Calculated properties

We ran LDA on orthorhombic BaSrTiSnO6 (Pmmm) (+2.4% isotropic strain within the (100) plane) (remark: doubtful) and found that its energy relative to the unstrained cell is 15.53 meV/atom. As measured, IrTe2 (P-3m1) has a bulk modulus of 132 GPa. We ran PBE on orthorhombic IrTe2 (Pnnm) and found that its bulk modulus is 103 GPa. We ran rev-vdW-DF2 on orthorhombic Ge2Si5C (Pmm2) (applied [010]–[001] shear of +1.8%) and found that its density of states within about 0.2 eV of the Fermi level is 0.035 states/eV per atom. When fresnoite (Ba2TiSi2O8) (-2.25% biaxial strain in (100), no Poisson relaxation) is calculated with LDA, the mean distance to the nearest neighbour is 1.767 Å, the shortest distance from Si to its first shell of neighbours is 1.581 Å and the longest distance from Si to its first shell of neighbours is 1.643 Å. When tetragonal ordered AlP0.4As0.6 (I-4m2) ([100] axis strained uniaxially by -1%) is calculated with HSE06, the theoretical band gap is 2.01 eV. When MoW2Se9 (Cmmm) is calculated with PBEsol, the formation energy is 0.18 eV per atom. We ran PBE on monoclinic ordered Sc0.875In0.125N (P2/m) ([001] axis strained uniaxially by -1.2%) (remark: doubtful) and found that its mean electron effective mass is 0.26 electron masses. We ran r2SCAN on CoNi2Cu2 (R3m) (remark: doubtful: it includes the strain energy of another functional's geometry) and found that its formation energy is 0.05 eV per atom. When rhombohedral Ni2Cu3Al2 (R3m) (-2% isotropic strain within the (0001) plane) is calculated with EAM (force field) (remark: doubtful: it relaxed to a cell whose proportions differ from the given one's by over 8%), the energy relative to the unstrained cell is 5.038 meV/atom and the mean in-plane stress, positive in tension is -3.330 GPa. When rhombohedral Ti5CN4 (R-3m) (-2% isotropic strain within the (0001) plane) is calculated with GFN1-xTB (tight binding), the volume is 9.1 Å³ per atom. When trigonal ScGaBN3 (P-3m1) is calculated with PET-OMat-S (machine-learned potential) (remark: without LO-TO splitting), the highest zone-center phonon frequency is 934 cm⁻¹. We ran PBE on a freestanding sheet of InTe (biaxial in-plane strain ε = -1%) and found that its theoretical smallest direct gap is 1.598 eV. When hexagonal ordered CrP0.5As0.5 (P-6m2) (at 4.5 GPa) is calculated with optB88-vdW, the net magnetic moment is 1.05 μB per atom. We ran rev-vdW-DF2 on Ge2SiC (P-6m2) and found that its theoretical band gap is 0.00 eV. We ran PBEsol on orthorhombic Cs2SnBr3I3 (Fmm2) (applied [001]–[010] shear of +4.5%) (remark: doubtful: the gap is so narrow that the bands may be inverted) and found that its mean electron effective mass is 0.23 electron masses. We ran LDA on trigonal Ga3P2As (P3m1) and found that its volume is 20.4 Å³ per atom.